Mg5Pd4Rh in P4/mmm by DFT (r2SCAN) -> unscreened plasma frequency 5.34 eV, rms Fermi velocity ⟨v_F²⟩^(1/2) 8.04 ×10⁵ m/s, bulk resistivity × electron mean free path 15.0 ×10⁻¹⁶ Ω m², minimum plasma frequency 4.94 eV, ħω_p (max) 5.54 eV, product of resistivity and electron mean free path along the most favourable axis 13.2 ×10⁻¹⁶ Ω m²
AgLa2Ni3Si4 in P-4m2 by DFT (r2SCAN) -> unscreened plasma frequency 4.45 eV, rms Fermi velocity ⟨v_F²⟩^(1/2) 5.42 ×10⁵ m/s, bulk resistivity × electron mean free path 13.6 ×10⁻¹⁶ Ω m², minimum plasma frequency 3.42 eV, ħω_p (max) 4.89 eV, product of resistivity and electron mean free path along the most favourable axis 11.3 ×10⁻¹⁶ Ω m²
GeHf3N in Cmcm by DFT (r2SCAN) -> unscreened plasma frequency 3.41 eV, rms Fermi velocity ⟨v_F²⟩^(1/2) 4.18 ×10⁵ m/s, bulk resistivity × electron mean free path 19.2 ×10⁻¹⁶ Ω m², minimum plasma frequency 2.45 eV, ħω_p (max) 4.53 eV, product of resistivity and electron mean free path along the most favourable axis 11.6 ×10⁻¹⁶ Ω m²
AgIn2Sr in R3m by DFT (r2SCAN) -> unscreened plasma frequency 4.77 eV, rms Fermi velocity ⟨v_F²⟩^(1/2) 8.47 ×10⁵ m/s, bulk resistivity × electron mean free path 19.2 ×10⁻¹⁶ Ω m², minimum plasma frequency 3.89 eV, ħω_p (max) 5.16 eV, product of resistivity and electron mean free path along the most favourable axis 17.5 ×10⁻¹⁶ Ω m²